Simulation summary

crystal & space group & system & measured & functional & remark & result \\
\hline
vacancy-ordered double perovskite cesium hexaiodotellurate(IV) & - & - & a = 11.72 Å (cubic), density 4.83 g/cm³ (K2PtCl6 type, calculated from X-ray cell, X-ray powder diffraction) & DFT (PBEsol) & - & cell parameter a 11.60 Å; ρ$_{calc}$ 4.917 g/cm3; mean distance to the closest neighbouring atom 3.193 Å \\
Ba1 Fe2 O6 Ti1 & R3 & uniaxial strain ε = +2% along [0001] & - & DFT (PBE) & - & maximum local spin moment 3.523 μB; hole conductivity effective mass (directional harmonic mean) 1.734 mₑ \\
B2 Fe13 Tm3 & P6/mmm & - & - & DFT (PBE) & - & cell parameter a 4.993 Å; c 10.98 Å \\
Cd1 S2 Sn1 & P4mm & - & - & rev-vdW-DF2 & - & cell parameter a 5.025 Å; c 3.837 Å; ρ$_{calc}$ 5.061 g/cm3; mean distance to the closest neighbouring atom 2.643 Å \\
Al1 As2 Ga2 Sb1 & P3m1 & uniaxial strain ε = +0.5% along [11$\bar{2}$0] & - & DFT (PBEsol) & - & frequency of the lowest Γ-point optical mode (negative values denote imaginary frequencies) 45.53 cm⁻¹ \\
RbTe2O6 & Fd-3m & on the lattice of CsTe2O6 & - & DFT (r2SCAN) & - & density of states within about 0.4 eV of the Fermi energy 0.058 states/eV per atom \\
S2 Se2 Sn1 W1 & Cm & - & - & HSEsol & - & calculated bandgap energy 0.00 eV \\
Cd1 Cu2 O4 Zn1 & Pm & - & - & DFT (PBEsol) & - & formation energy per atom -0.79 eV/atom \\
Ge2 Ni1 Ru1 & P2$_1$ & (010) biaxial strain, ε$_∥$ = +1.5%, ε$_⊥$ = 0 & - & DFT (r2SCAN) & doubtful: it includes the strain energy of another functional's geometry & strain energy per atom 17.91 meV per atom \\
Nb1 O8 Ta1 Ti2 & Pnc2 & - & - & DFT (PBEsol) & doubtful & density of states within about 0.4 eV of the Fermi energy 0.508 states/eV per atom; electron spin polarization in an energy window around E$_F$ 36.91 % \\
Al1 In5 N6 & R3 & -1.2% equibiaxial strain in (0001) & - & GFN1-xTB (tight binding) & - & strain energy per atom 2.139 meV per atom; mean in-plane stress σ$_∥$ (positive = tensile) -1.760 GPa \\
FeB-type titanium monosilicide & - & +1.5% equibiaxial strain in (001) & - & DFT (PBE) & - & volume per atom 15.3 A^3/atom \\
C5 Ta4 & I4/m & +1% equibiaxial strain in (001) & - & DFT (PBE) & - & volume per atom 12.3 A^3/atom \\
Mn3 Sn2 Zr3 & P$\bar{6}$m2 & in the Ti$_3$Mn$_3$Sn$_2$ lattice & - & revTPSS & - & density of states within about 0.2 eV of the Fermi energy 1.015 states/eV per atom; electron spin polarization in an energy window around E$_F$ -14.06 %; maximum local spin moment 2.608 μB \\
KTlTeCl6 & P42/mmc & - & - & HSE06@PBE & - & calculated bandgap energy 3.00 eV \\
GeSc2S2Te2 & R3m & - & - & rev-vdW-DF2 & - & ρ$_{calc}$ 4.385 g/cm3; mean distance to the closest neighbouring atom 2.636 Å; cell parameter a 3.675 Å; c 46.80 Å; first-shell ⟨d⟩ at the Sc site 2.968 Å \\